First-principles data

Calculations on Ba7As3 (space group P63mc) with r²SCAN+rVV10 yield a shear modulus of 11.7 GPa, a Young's modulus of 29.4 GPa, a Poisson ratio of 0.25, a density of 4.66 g/cm³, a hydrostatic bulk modulus of 19.5 GPa and a universal anisotropy index of 0.16.
Calculations on praseodymium stannate (space group Fd-3m) with DFT-r2SCAN yield a shear modulus of 92.1 GPa, a Young's modulus of 236 GPa, a Poisson ratio of 0.28, a density of 6.90 g/cm³, a hydrostatic bulk modulus of 178 GPa and a universal anisotropy index of 0.01.
Calculations on NbTi3Sb (space group P-1) with DFT-r2SCAN yield a shear modulus of 52.6 GPa, a Young's modulus of 138 GPa, a Poisson ratio of 0.31, a density of 6.61 g/cm³, a hydrostatic bulk modulus of 123 GPa and a universal anisotropy index of 1.2.
Calculations on CuIrCa3 (space group Pmmn) with DFT-r2SCAN yield a shear modulus of 18.4 GPa, a Young's modulus of 47.5 GPa, a Poisson ratio of 0.29, a density of 5.00 g/cm³, a hydrostatic bulk modulus of 34.9 GPa and a universal anisotropy index of 2.4.